| compound | space group | method | formation enthalpy [eV/atom] |
|---|---|---|---|
| MgSiPSb | I2₁2₁2₁ | PBEsol | -0.17 |
| InTi₄C₂P | P6̄m2 | HSE06 | -0.98 |
| Ni₂AuPtSi₂ | P3m1 | PBEsol | -0.36 |
| ZnRhHfSc | P4mm | PET-OMAD-S (machine-learned potential) | -0.62 |
| Zr4PdAg | I422 | r2SCAN | -0.22 |
| RbNaZn2P2 | P4mm | r²SCAN+D3(BJ) | -0.50 |
| Mg₂HgBeS₄ | R3m | r²SCAN+rVV10+SOC | -1.15 |
| V₂CGe | R3m | PBEsol | -0.56 |
| Mo₃Ti₃Sb₂ | R32 | PET-OMat-S (machine-learned potential) | -0.30 |
| AuSr₂P | R3̄m | TPSS | -0.89 |
| potassium hexafluorotantalate | R3̄ | rev-vdW-DF2 | -3.34 |
| Y2Zn6In | P-3m1 | r2SCAN | -0.35 |